Calculated properties

Fe₇Mn₆ (R3̄m, rhombohedral)
functional: r²SCAN
K0: 117 GPa

CdC₅N₄H₅Cl₃ (P2₁/c, monoclinic)
functional: r2SCAN+rVV10
K0: 18 GPa